Calculated properties

Crystal & Space group & Theory & Shear modulus [GPa] & Young's modulus [GPa] \\
\hline
Hg2Mo2O7 & P-1 & r2SCAN & 27 & 67 \\
BiInO4 & Cmmm & r2SCAN & 65 & 172 \\
MgV2O5 & Cmcm & r²SCAN+U+rVV10 & 40 & 108 \\
Al2BiAs & P-4m2 & r²SCAN+rVV10 & 34 & 85 \\